Relaxed structures from a DFT study of Fe on Ga's site at the Ga core of the 90° Shockley partial in GaSb (F-43m)

They can include metastable forms and reference structures, such as a clean host or a free molecule. Learned potentials proposed many of the starting structures, and made any amorphous part.

The defect in the dipole's cell (FeGa287Sb288, net moment 3 μB), relaxed in r2SCAN:
576
Lattice="21.2393 -21.3152 0.0118 23.7565 21.3152 -0.032 0 0 17.3492" pbc="T T T"
Sb 22.138 -18.207 0.02
Ga 24.615 -17.308 0.023
Sb 24.498 -14.652 0.013
Sb 16.979 -14.642 0.013
Ga 19.489 -13.751 0.016
Ga 26.963 -13.715 0.007
Sb 11.884 -11.103 0.023
Sb 19.448 -11.09 0.009
Sb 26.925 -11.074 0
Ga 21.957 -10.206 0.006
Sb 21.984 -7.546 0.002
Ga 24.491 -6.654 -0.002
Ga 31.922 -6.697 0.013
Ga 9.345 -6.593 0.019
Ga 16.982 -6.638 -0.002
Sb 24.603 -3.994 -0.005
Sb 31.969 -4.046 0.011
Sb 9.288 -3.914 0.021
Ga 4.171 -3.104 0.026
Ga 27.113 -3.095 -0.011
Sb 19.94 -0.458 -0.006
Ga 1.264 0.452 0.043
Sb 8.295 3.121 0.003
Sb 22.823 3.099 -0.011
Sb 38.356 3.06 0.007
Ga 25.353 4.01 -0.01
Ga 40.854 4.014 -0.006
Sb 18.014 6.622 -0.009
Sb 33.094 6.6 0.023
Sb 25.489 6.668 -0.006
Ga 20.502 7.526 -0.012
Ga 35.627 7.517 -0.005
Ga 28.015 7.552 0
Sb 20.559 10.184 -0.003
Sb 28.07 10.219 -0.002
Ga 15.616 11.052 0.02
Ga 23.047 11.093 -0.01
Ga 30.591 11.111 0.013
Sb 23.027 13.754 -0.01
Sb 30.587 13.788 -0.001
Ga 18.062 14.576 -0.017
Ga 25.521 14.652 -0.01
Sb 25.428 17.312 -0.014
Ga 20.413 18.182 -0.015
Sb 3.817 -0.447 0.119
Ga 8.921 0.492 0.122
Fe 14.482 0.512 0.065
Ga 33.067 3.907 0.067
Sb 15.589 13.688 0.064
Ga 34.47 -3.259 0.186
Sb 34.99 -0.68 0.694
Ga 12.685 0.771 1.781
Sb 37.63 -0.656 1.919
Sb 13.232 -3.896 2.025
Sb 16.051 -0.358 2.039
Sb 30.631 -11.088 2.144
Ga 13.172 -6.577 2.107
Ga 15.819 -3.013 2.133
Sb 31.098 -0.496 2.116
Sb 23.695 -0.446 2.136
Ga 18.643 0.44 2.112
Ga 26.251 0.46 2.085
Ga 42.532 0.471 2.142
Sb 19.071 3.083 2.135
Sb 26.615 3.105 2.144
Sb 11.836 3.258 2.104
Ga 21.583 3.984 2.147
Ga 7.048 4.064 2.143
Ga 14.298 4.138 2.113
Ga 9.423 7.602 2.101
Ga 24.136 18.193 2.15
Sb 18.399 -18.195 2.182
Ga 20.89 -17.295 2.187
Sb 20.76 -14.643 2.18
Sb 28.199 -14.614 2.159
Ga 15.661 -13.801 2.182
Ga 23.253 -13.756 2.178
Sb 15.654 -11.114 2.173
Sb 23.206 -11.101 2.17
Ga 33.132 -10.28 2.156
Ga 10.621 -10.176 2.195
Ga 18.178 -10.21 2.179
Ga 25.694 -10.201 2.171
Sb 33.118 -7.655 2.161
Sb 10.636 -7.48 2.188
Sb 18.211 -7.537 2.179
Sb 25.717 -7.55 2.165
Ga 20.739 -6.658 2.171
Ga 28.21 -6.669 2.158
Sb 5.491 -3.958 2.2
Sb 20.851 -3.995 2.171
Sb 28.301 -4.013 2.156
Ga 38.011 -3.27 2.167
Ga 30.796 -3.154 2.183
Ga 23.378 -3.096 2.158
Ga 8.007 -3.009 2.226
Ga 5.173 0.463 2.243
Sb 4.618 3.098 2.178
Ga 36.936 3.855 2.168
Ga 29.191 3.965 2.155
Sb 21.736 6.643 2.155
Sb 29.286 6.639 2.159
Sb 36.886 6.563 2.157
Sb 14.356 6.753 2.161
Ga 31.833 7.498 2.204
Ga 16.847 7.558 2.162
Ga 24.238 7.555 2.158
Sb 16.857 10.191 2.183
Sb 24.3 10.217 2.161
Sb 31.866 10.193 2.18
Ga 19.332 11.085 2.165
Ga 26.807 11.116 2.162
Sb 19.298 13.732 2.166
Sb 26.801 13.781 2.161
Ga 21.772 14.634 2.159
Ga 29.313 14.689 2.168
Sb 21.666 17.287 2.15
Sb 23.799 20.852 2.162
Ga 35.593 -6.812 2.273
Sb 34.285 3.008 2.29
Sb 35.565 -4.182 2.375
Sb 7.805 -0.335 2.403
Ga 33.546 0.444 2.607
Sb 12.662 -0.449 4.126
Ga 12.057 -3.054 4.25
Sb 41.244 -0.466 4.248
Ga 29.861 0.448 4.234
Ga 38.666 0.45 4.202
Sb 16.976 -14.657 4.344
Sb 24.491 -14.658 4.346
Ga 19.488 -13.765 4.345
Ga 26.966 -13.763 4.343
Sb 19.451 -11.104 4.339
Sb 26.911 -11.118 4.336
Ga 14.398 -10.172 4.334
Ga 21.959 -10.217 4.338
Ga 29.391 -10.245 4.32
Sb 21.99 -7.558 4.331
Sb 29.383 -7.614 4.326
Sb 14.415 -7.481 4.311
Ga 31.884 -6.845 4.33
Ga 24.491 -6.656 4.33
Ga 16.955 -6.604 4.341
Sb 31.883 -4.229 4.326
Sb 24.603 -4.001 4.32
Sb 17.03 -3.929 4.337
Ga 19.597 -3.083 4.329
Ga 27.106 -3.105 4.319
Sb 3.812 -0.451 4.343
Sb 27.369 -0.452 4.29
Sb 19.852 -0.429 4.327
Ga 1.289 0.458 4.324
Ga 22.436 0.451 4.307
Sb 15.412 3.096 4.281
Sb 22.823 3.097 4.309
Sb 38.325 3.093 4.32
Ga 17.901 3.976 4.32
Ga 25.359 3.998 4.309
Ga 40.851 4 4.31
Ga 10.636 4.161 4.301
Sb 18.026 6.632 4.333
Sb 25.496 6.664 4.319
Sb 10.646 6.776 4.274
Ga 20.514 7.528 4.327
Ga 35.628 7.499 4.337
Ga 13.132 7.602 4.328
Ga 28.022 7.554 4.321
Sb 13.122 10.225 4.336
Sb 20.56 10.181 4.328
Sb 28.081 10.227 4.326
Ga 23.045 11.091 4.331
Ga 30.606 11.132 4.338
Sb 23.02 13.749 4.328
Sb 30.619 13.82 4.333
Ga 18.061 14.596 4.344
Ga 25.512 14.643 4.325
Sb 25.406 17.3 4.319
Ga 20.421 18.197 4.314
Sb 22.143 -18.207 4.353
Ga 24.618 -17.307 4.358
Sb 11.883 -11.116 4.357
Ga 9.386 -6.523 4.366
Sb 39.227 -4.072 4.36
Sb 9.401 -3.816 4.375
Ga 4.138 -3.114 4.352
Ga 15.178 0.413 4.398
Sb 30.424 3.063 4.352
Sb 8.194 3.232 4.357
Sb 33.088 6.589 4.405
Ga 15.623 11.033 4.361
Sb 15.609 13.66 4.403
Ga 34.293 -3.285 4.54
Ga 33.05 3.894 4.465
Ga 8.802 0.671 4.732
Sb 33.8 -0.692 5.065
Ga 11.035 0.677 5.819
Sb 31.144 -0.665 6.256
Sb 37.678 -0.504 6.436
Ga 42.517 0.453 6.42
Sb 11.816 3.165 6.41
Sb 18.371 -18.21 6.515
Ga 20.869 -17.313 6.519
Sb 20.747 -14.657 6.518
Sb 28.188 -14.607 6.532
Ga 15.71 -13.752 6.514
Ga 23.242 -13.77 6.517
Sb 15.68 -11.083 6.497
Sb 23.194 -11.114 6.51
Sb 30.629 -11.083 6.494
Ga 10.622 -10.182 6.526
Ga 18.2 -10.2 6.504
Ga 25.682 -10.218 6.502
Ga 33.121 -10.247 6.517
Sb 25.699 -7.568 6.501
Sb 33.113 -7.62 6.526
Sb 10.636 -7.488 6.53
Sb 18.23 -7.536 6.49
Ga 20.753 -6.655 6.494
Ga 28.19 -6.703 6.495
Ga 13.175 -6.579 6.505
Sb 28.251 -4.061 6.496
Sb 5.433 -4.01 6.518
Sb 20.869 -3.996 6.479
Sb 13.223 -3.892 6.501
Ga 30.742 -3.266 6.473
Ga 37.972 -3.169 6.509
Ga 7.924 -3.059 6.524
Ga 23.393 -3.096 6.486
Ga 15.816 -3.019 6.545
Sb 23.695 -0.445 6.466
Ga 26.216 0.477 6.466
Sb 4.592 3.111 6.527
Sb 19.109 3.088 6.493
Sb 26.592 3.119 6.488
Ga 14.304 4.019 6.467
Ga 21.618 3.984 6.486
Ga 29.148 4.001 6.488
Ga 37.044 3.983 6.528
Ga 7.031 4.073 6.547
Sb 21.748 6.645 6.494
Sb 14.328 6.665 6.481
Sb 29.268 6.664 6.5
Sb 36.953 6.651 6.504
Ga 16.817 7.528 6.503
Ga 24.25 7.543 6.491
Ga 31.809 7.536 6.54
Ga 9.42 7.601 6.462
Sb 16.845 10.169 6.528
Sb 24.298 10.204 6.496
Sb 31.856 10.217 6.516
Ga 19.328 11.059 6.498
Ga 26.803 11.092 6.496
Sb 19.306 13.705 6.497
Sb 26.778 13.754 6.494
Ga 21.771 14.643 6.494
Ga 29.283 14.645 6.496
Sb 21.67 17.302 6.488
Ga 24.144 18.205 6.488
Sb 23.832 20.869 6.463
Ga 35.602 -6.8 6.576
Sb 35.573 -4.169 6.645
Sb 7.339 -0.442 6.636
Ga 4.864 0.449 6.577
Ga 18.674 0.444 6.564
Sb 34.519 3.06 6.635
Sb 16.086 -0.359 6.739
Ga 35.245 0.489 6.942
Sb 11.048 -0.426 8.272
Ga 30.112 0.452 8.534
Sb 14.453 -7.535 8.647
Ga 11.717 -3.022 8.565
Sb 20.017 -0.467 8.649
Sb 41.413 -0.465 8.634
Sb 27.519 -0.45 8.575
Ga 38.922 0.433 8.556
Ga 22.521 0.455 8.641
Sb 30.456 3.092 8.63
Ga 10.681 4.102 8.589
Sb 10.645 6.728 8.62
Ga 13.131 7.563 8.648
Sb 22.121 -18.211 8.696
Ga 24.593 -17.308 8.699
Sb 24.49 -14.652 8.689
Sb 16.982 -14.646 8.688
Ga 19.492 -13.756 8.689
Ga 26.954 -13.715 8.686
Sb 11.883 -11.108 8.698
Sb 19.451 -11.095 8.679
Sb 26.921 -11.072 8.677
Ga 14.41 -10.21 8.672
Ga 21.959 -10.207 8.678
Ga 29.408 -10.19 8.658
Sb 21.986 -7.547 8.67
Sb 29.426 -7.548 8.668
Ga 16.99 -6.658 8.668
Ga 24.492 -6.652 8.669
Ga 31.921 -6.693 8.686
Ga 9.306 -6.633 8.697
Sb 39.219 -4.099 8.654
Sb 9.218 -3.968 8.703
Sb 17.11 -3.998 8.656
Sb 24.605 -3.99 8.661
Sb 31.968 -4.043 8.685
Ga 4.155 -3.109 8.702
Ga 19.658 -3.114 8.661
Ga 27.113 -3.092 8.659
Ga 1.242 0.447 8.722
Sb 8.269 3.107 8.675
Sb 22.841 3.103 8.66
Sb 38.358 3.058 8.682
Sb 15.515 3.24 8.671
Ga 33.064 3.906 8.741
Ga 25.364 4.009 8.662
Ga 40.858 4.01 8.669
Ga 17.993 4.056 8.666
Sb 33.092 6.599 8.697
Sb 18.063 6.689 8.672
Sb 25.492 6.666 8.667
Ga 28.014 7.544 8.674
Ga 35.626 7.513 8.67
Ga 20.547 7.565 8.665
Sb 13.127 10.19 8.655
Sb 20.575 10.211 8.672
Sb 28.06 10.208 8.673
Ga 15.612 11.05 8.696
Ga 23.061 11.107 8.665
Ga 30.579 11.09 8.689
Sb 15.59 13.687 8.739
Sb 23.028 13.763 8.665
Sb 30.558 13.76 8.675
Ga 18.063 14.576 8.658
Ga 25.52 14.653 8.665
Sb 25.417 17.31 8.661
Ga 20.418 18.183 8.66
Sb 3.781 -0.453 8.793
Ga 8.583 0.426 8.789
Ga 34.471 -3.258 8.86
Ga 14.942 0.681 8.989
Sb 34.993 -0.679 9.37
Ga 12.669 0.669 10.018
Sb 37.634 -0.656 10.594
Sb 13.241 -3.871 10.681
Sb 11.881 3.159 10.713
Sb 28.191 -14.622 10.835
Sb 15.658 -11.121 10.848
Sb 23.204 -11.1 10.846
Sb 30.625 -11.082 10.819
Ga 33.126 -10.275 10.828
Ga 25.692 -10.198 10.848
Sb 33.116 -7.651 10.834
Sb 25.714 -7.545 10.84
Ga 20.746 -6.664 10.844
Ga 28.206 -6.663 10.835
Ga 13.182 -6.56 10.771
Sb 20.87 -4.002 10.843
Sb 28.296 -4.007 10.832
Ga 38.012 -3.271 10.842
Ga 15.87 -3.05 10.8
Ga 23.393 -3.095 10.831
Sb 31.088 -0.493 10.788
Sb 23.72 -0.444 10.813
Ga 18.91 0.445 10.843
Ga 26.266 0.462 10.76
Ga 42.541 0.469 10.83
Sb 19.141 3.102 10.836
Sb 26.619 3.108 10.823
Ga 36.935 3.853 10.843
Ga 21.635 4 10.834
Ga 29.192 3.967 10.832
Ga 7.029 4.053 10.806
Ga 14.291 4.151 10.809
Sb 29.288 6.641 10.835
Sb 36.886 6.561 10.832
Sb 21.758 6.656 10.835
Sb 14.353 6.761 10.838
Ga 9.41 7.609 10.774
Ga 16.848 7.564 10.843
Ga 24.255 7.561 10.837
Sb 24.304 10.22 10.838
Ga 19.334 11.089 10.842
Ga 26.808 11.113 10.84
Sb 19.299 13.736 10.843
Sb 26.792 13.776 10.838
Ga 21.773 14.637 10.837
Ga 29.301 14.676 10.847
Sb 21.667 17.29 10.829
Ga 24.138 18.195 10.832
Sb 18.398 -18.197 10.862
Ga 20.888 -17.297 10.869
Sb 20.759 -14.644 10.858
Ga 15.662 -13.807 10.857
Ga 23.251 -13.756 10.857
Ga 10.625 -10.172 10.87
Ga 18.183 -10.221 10.851
Sb 18.222 -7.551 10.85
Sb 10.642 -7.475 10.857
Ga 35.593 -6.811 10.948
Sb 5.465 -3.974 10.878
Ga 30.793 -3.151 10.856
Ga 7.972 -3.032 10.916
Sb 16.423 -0.433 10.867
Ga 5.09 0.455 10.947
Sb 4.596 3.097 10.854
Ga 31.835 7.5 10.88
Sb 16.858 10.196 10.859
Sb 31.868 10.195 10.855
Sb 23.812 20.855 10.862
Sb 35.566 -4.181 11.049
Sb 34.282 3.008 10.964
Sb 7.672 -0.371 11.12
Ga 33.539 0.444 11.278
Sb 12.725 -0.393 12.517
Ga 12.097 -2.979 12.905
Sb 41.243 -0.466 12.928
Ga 29.859 0.449 12.915
Ga 38.665 0.45 12.878
Sb 15.43 3.095 12.947
Ga 10.66 4.135 12.89
Sb 10.653 6.758 12.922
Sb 22.145 -18.207 13.038
Ga 24.62 -17.308 13.041
Sb 16.976 -14.657 13.022
Sb 24.491 -14.658 13.027
Ga 19.487 -13.764 13.023
Ga 26.966 -13.764 13.019
Sb 11.885 -11.114 13.031
Sb 19.451 -11.104 13.018
Sb 26.91 -11.118 13.011
Ga 14.399 -10.172 13.003
Ga 21.959 -10.216 13.015
Ga 29.39 -10.243 12.996
Sb 21.99 -7.557 13.01
Sb 29.381 -7.612 13.002
Sb 14.422 -7.481 12.973
Ga 31.882 -6.843 13.004
Ga 24.49 -6.654 13.008
Ga 16.968 -6.624 13.012
Ga 9.399 -6.507 13.034
Sb 31.88 -4.227 13
Sb 39.226 -4.071 13.037
Sb 17.063 -3.957 13.009
Sb 24.603 -3.998 13.002
Sb 9.432 -3.796 13.036
Ga 4.141 -3.114 13.041
Ga 19.626 -3.092 13.004
Ga 27.106 -3.102 12.999
Sb 27.367 -0.448 12.975
Ga 15.21 0.411 13.034
Ga 1.301 0.458 13.039
Ga 22.521 0.452 13.019
Sb 22.842 3.103 13.007
Sb 30.423 3.064 13.03
Sb 38.324 3.093 12.996
Sb 8.21 3.22 13.006
Ga 17.911 3.98 12.999
Ga 25.371 4.005 12.996
Ga 40.85 4 12.988
Sb 18.032 6.636 13.008
Sb 25.504 6.669 13
Ga 20.518 7.531 13.002
Ga 35.628 7.501 13.012
Ga 13.127 7.615 12.998
Ga 28.029 7.56 13
Sb 13.119 10.235 13.007
Sb 20.563 10.184 13.004
Sb 28.087 10.233 13.003
Ga 15.623 11.036 13.036
Ga 23.048 11.094 13.007
Ga 30.611 11.141 13.013
Sb 23.022 13.751 13.006
Sb 30.629 13.83 13.006
Ga 18.061 14.597 13.021
Ga 25.514 14.645 13.005
Sb 25.408 17.302 13.001
Ga 20.421 18.198 12.992
Sb 3.829 -0.45 13.088
Sb 19.977 -0.445 13.07
Ga 33.049 3.895 13.141
Sb 33.088 6.59 13.082
Sb 15.609 13.662 13.078
Ga 34.291 -3.285 13.213
Ga 8.82 0.655 13.372
Sb 33.796 -0.692 13.737
Ga 11.143 0.709 14.289
Sb 31.144 -0.667 14.933
Sb 11.825 3.191 15.029
Sb 13.253 -3.883 15.145
Sb 37.671 -0.504 15.109
Ga 42.51 0.455 15.103
Ga 14.315 4.033 15.134
Sb 14.33 6.675 15.141
Ga 9.438 7.585 15.122
Sb 18.372 -18.207 15.194
Ga 20.871 -17.31 15.2
Sb 20.747 -14.654 15.197
Sb 28.202 -14.608 15.203
Ga 23.243 -13.768 15.195
Ga 15.708 -13.748 15.188
Sb 15.678 -11.078 15.172
Sb 23.194 -11.112 15.188
Sb 30.636 -11.094 15.162
Ga 10.626 -10.174 15.2
Ga 18.199 -10.197 15.183
Ga 25.683 -10.217 15.177
Ga 33.122 -10.244 15.192
Sb 25.698 -7.568 15.177
Sb 33.112 -7.619 15.2
Sb 10.648 -7.477 15.197
Sb 18.229 -7.535 15.175
Ga 20.752 -6.656 15.176
Ga 28.19 -6.704 15.173
Ga 13.184 -6.567 15.161
Sb 28.25 -4.062 15.174
Sb 5.465 -3.992 15.195
Sb 20.867 -3.999 15.171
Ga 30.741 -3.268 15.15
Ga 37.969 -3.169 15.184
Ga 23.392 -3.099 15.172
Ga 7.971 -3.049 15.195
Ga 15.838 -3.009 15.186
Sb 23.717 -0.45 15.188
Ga 18.643 0.434 15.219
Ga 26.231 0.478 15.166
Sb 4.623 3.112 15.203
Sb 19.076 3.079 15.184
Sb 26.598 3.121 15.175
Ga 21.592 3.98 15.171
Ga 29.152 4.004 15.169
Ga 37.042 3.985 15.203
Ga 7.064 4.072 15.203
Sb 21.741 6.641 15.171
Sb 29.273 6.668 15.179
Sb 36.953 6.652 15.178
Ga 16.815 7.531 15.175
Ga 24.246 7.544 15.169
Ga 31.812 7.542 15.217
Sb 16.846 10.171 15.201
Sb 24.3 10.206 15.172
Sb 31.861 10.223 15.191
Ga 19.328 11.059 15.174
Ga 26.808 11.099 15.172
Sb 19.307 13.705 15.173
Sb 26.792 13.763 15.17
Ga 21.771 14.642 15.172
Ga 29.301 14.661 15.171
Sb 21.67 17.301 15.166
Ga 24.144 18.205 15.169
Sb 23.823 20.867 15.155
Ga 35.601 -6.799 15.251
Sb 35.571 -4.168 15.32
Ga 4.979 0.46 15.295
Sb 34.519 3.061 15.309
Sb 7.504 -0.419 15.391
Sb 16.047 -0.361 15.391
Ga 35.241 0.49 15.616
Sb 11.581 -0.318 16.837
Ga 11.815 -2.977 17.237
Ga 38.912 0.434 17.229
Ga 30.122 0.451 17.215
Ga 10.698 4.108 17.234
Ga 14.408 -10.199 17.345
Ga 29.415 -10.201 17.329
Sb 29.429 -7.557 17.341
Sb 14.447 -7.523 17.317
Sb 39.216 -4.1 17.328
Sb 17.08 -3.977 17.339
Ga 19.629 -3.107 17.341
Sb 27.532 -0.454 17.265
Sb 41.397 -0.468 17.306
Ga 22.467 0.454 17.332
Sb 15.347 3.031 17.324
Sb 30.462 3.092 17.308
Ga 17.82 3.967 17.332
Sb 10.666 6.733 17.29
Ga 13.15 7.569 17.316
Sb 13.132 10.194 17.329
